ωB97M-V//ωB97X-D3(BJ) predicts that the gas-phase ion-pair process e⁻ + YO(OH) → YO⁺ + OH⁻ + e⁻ (remark: not checked against measurements) has a thermochemical threshold energy at 0 K of 8.95 eV.
PBE0-D3(BJ)//ωB97X-D3(BJ) predicts that the gas-phase dissociative electron attachment e⁻ + InF2Cl → InF2 + Cl⁻ (remark: not checked against measurements) has a thermochemical threshold energy at 0 K of 0.00 eV.
ωB97M-V//ωB97X-D3(BJ) predicts that the gas-phase ion-pair formation e⁻ + Si(OMe)3(OtBu) → Si(OMe)3⁺ + OtBu⁻ + e⁻ (remark: not checked against measurements) has a thermochemical threshold energy at 0 K of 9.67 eV.
B2GP-PLYP-D3(BJ)//ωB97X-D3(BJ) predicts that the electron-induced loss of a singly charged fluorine cation from gas-phase HfOF leaving neutral HfO and 2 free electrons (remark: not checked against measurements) has a thermochemical threshold energy at 0 K of 23.15 eV.
PBE0-D3(BJ)//ωB97X-D3(BJ) gives the gas-phase dissociative electron attachment e⁻ + MoCpMe(CO) → MoCp(CO) + CH3⁻ (remark: not checked against measurements; a ground state's spin is unsure) a thermochemical threshold energy at 0 K of 2.46 eV.
B2GP-PLYP-D3(BJ)//ωB97X-D3(BJ) predicts that the gas-phase dissociative ionization e⁻ + NbF4(NHMe) → NbF4 + NHMe⁺ (rearranged) + 2 e⁻ (remark: not checked against measurements) has a thermochemical threshold energy at 0 K of 9.37 eV.
PBE0-D3(BJ)//ωB97X-D3(BJ) predicts that electron-impact ion-pair formation from gas-phase CF3CHFCF3 producing CF3CHF⁻ and CF3⁺ (parent molecule: 1,1,1,2,3,3,3-heptafluoropropane) (remark: not checked against measurements) has a thermochemical threshold energy at 0 K of 11.52 eV.
PBE0-D3(BJ)//ωB97X-D3(BJ) gives the gas-phase dissociative ionization e⁻ + Fe(CO)3(CNMe) → Fe(CO)2(CNMe)⁺ + CO + 2 e⁻ (CNMe: methyl isocyanide) (remark: not checked against measurements; a ground state's spin is unsure) a thermochemical threshold energy at 0 K of 7.54 eV.
CCSD(T)//ωB97X-D3(BJ) predicts that the dipolar dissociation (DD) channel e⁻ + H2SO4 → [HOSO3]⁻ + H⁺ + e⁻ (gas phase) (parent molecule: sulfuric acid) (remark: not checked against measurements) has a thermochemical threshold energy at 0 K of 13.48 eV.
CCSD(T)//ωB97X-D3(BJ) gives the gas-phase electron-impact dissociative ionization WO(NH2) + e⁻ → NH2⁺ + WO + 2e⁻ (remark: not checked against measurements; a ground state's spin is unsure) a thermochemical threshold energy at 0 K of 14.89 eV.
PBE0-D3(BJ)//ωB97X-D3(BJ) gives the electron-induced loss of a singly charged fluorine cation from gas-phase SnF4(OH2) leaving neutral SnF3(OH2) and 2 free electrons (remark: not checked against measurements) a thermochemical threshold energy at 0 K of 21.97 eV.
r2SCAN-D4//ωB97X-D3(BJ) predicts that the gas-phase ion-pair formation e⁻ + TMDSO → (CH3)2SiHOSi(CH3)2⁺ + H⁻ + e⁻ (parent molecule: 1,1,3,3-tetramethyldisiloxane) (remark: not checked against measurements) has a thermochemical threshold energy at 0 K of 9.07 eV.
ωB97M-V//ωB97X-D3(BJ) gives the gas-phase dissociative ionization e⁻ + nBuOH → CH2CH2OH + C2H5⁺ + 2 e⁻ (parent molecule: 1-butanol) a thermochemical threshold energy at 0 K of 11.73 eV.
PBE0-D3(BJ)//ωB97X-D3(BJ) gives the gas-phase dissociative ionization e⁻ + AlH2(OMe) → AlH(OMe) + H⁺ + 2 e⁻ (remark: not checked against measurements) a thermochemical threshold energy at 0 K of 17.00 eV.
PBE0-D3(BJ)//ωB97X-D3(BJ) gives the gas-phase dissociative electron attachment e⁻ + Ni(CO)3(py) → Ni(CO)3⁻ + pyridine (py: pyridine) (remark: not checked against measurements; the double hybrid and the other functionals disagree) a thermochemical threshold energy at 0 K of -0.48 eV.
PBE0-D3(BJ)//ωB97X-D3(BJ) predicts that electron-impact cracking of SnCl3(OH) gas to SnCl3⁺ + OH + 2e⁻ (remark: not checked against measurements) has a thermochemical threshold energy at 0 K of 12.13 eV.